Calculated properties

| crystal | symmetry | theory | largest atomic spin magnetic moment [Bohr magnetons] |
|---|---|---|---|
| Li4Mn3O8 (lithium manganese oxide) | R-3m | r2SCAN | 2.900 |